{"formula": "MnAu2", "sg": "I4/mmm", "case": "at 5 GPa", "measured": "MnAu2 (CaC2 type, I4/mmm) at ambient pressure: ordered moment 3 μB (for Mn)", "xc": "AM05", "density of states within about 0.2 eV of the Fermi level [states/eV per atom]": 0.311, "mean Fermi velocity [10⁵ m/s]": 8.085, "spin polarisation near the Fermi level [%]": -2.71, "largest spin moment on one atom [μB]": 3.937}
{"formula": "Au", "sg": "Im-3m", "xc": "PBEsol", "density of states within about 0.2 eV of the Fermi level [states/eV per atom]": 0.284, "elastic constant C11 [GPa]": 162.3, "elastic constant C12 [GPa]": 172.9, "elastic constant C44 [GPa]": 71.34}
{"formula": "HfTiGeSi3", "sg": "C2", "case": "-0.5% uniaxial strain along [100]", "xc": "PBE", "density of states within about 0.2 eV of the Fermi level [states/eV per atom]": 0.344}
{"formula": "zinc blende Sn0.5Ge0.5", "xc": "RPBE", "density of states within about 0.2 eV of the Fermi level [states/eV per atom]": 0.045}
{"formula": "PbSiGe2", "sg": "P-4m2", "xc": "r2SCAN+SOC", "density of states within about 0.2 eV of the Fermi level [states/eV per atom]": 0.064}
{"formula": "θ-dinickel silicide", "xc": "LDA (VWN)", "density of states within about 0.2 eV of the Fermi level [states/eV per atom]": 0.554}
{"formula": "AuAg", "sg": "Pm", "xc": "RPBE", "density of states within about 0.2 eV of the Fermi level [states/eV per atom]": 0.266}
{"formula": "Ti3Co3Ge2Si", "sg": "P-6", "case": "-0.75% biaxial strain in the (10-10) plane", "xc": "WC", "density of states within about 0.2 eV of the Fermi level [states/eV per atom]": 0.790}
{"formula": "Ti", "sg": "Im-3m", "xc": "PBE", "density of states within about 0.2 eV of the Fermi level [states/eV per atom]": 2.315, "mean Fermi velocity [10⁵ m/s]": 2.936, "energy relative to the hcp structure [meV/atom]": 111.4}
{"formula": "GaAlCO", "sg": "P3m1", "xc": "PBE+D3(BJ)", "density of states within about 0.2 eV of the Fermi level [states/eV per atom]": 0.078}
{"formula": "VSn2Se6", "sg": "P-3m1", "case": "+3.38% shear strain between [1-100] and [0001]", "xc": "vdW-DF-C09", "density of states within about 0.2 eV of the Fermi level [states/eV per atom]": 0.381, "spin polarisation near the Fermi level [%]": 70.38, "largest spin moment on one atom [μB]": 1.455}
{"formula": "V3As2Se3", "sg": "P-62m", "case": "+3% shear strain between [0001] and [1-100]", "xc": "PBEsol", "remark": "not the ground state", "density of states within about 0.2 eV of the Fermi level [states/eV per atom]": 0.777, "spin polarisation near the Fermi level [%]": 39.04, "largest spin moment on one atom [μB]": 0.944, "energy relative to the unstrained cell [meV/atom]": 0.864, "shear stress [GPa]": 0.569}
{"formula": "MoAg", "sg": "P4/mmm", "case": "+1.2% biaxial strain in the (001) plane", "xc": "r2SCAN+rVV10", "density of states within about 0.2 eV of the Fermi level [states/eV per atom]": 0.702, "mean Fermi velocity [10⁵ m/s]": 6.034}
{"formula": "LiPdGa2", "sg": "Fm-3m", "xc": "PBE", "density of states within about 0.2 eV of the Fermi level [states/eV per atom]": 0.264, "mean Fermi velocity [10⁵ m/s]": 10.05}
{"formula": "VSnSe4", "case": "two-dimensional (2D) nanosheet", "xc": "WC", "density of states within about 0.2 eV of the Fermi level [states/eV per atom]": 0.464}
{"formula": "Cu3Sn", "sg": "P63/mmc", "xc": "LDA (VWN)", "remark": "doubtful", "density of states within about 0.2 eV of the Fermi level [states/eV per atom]": 0.288}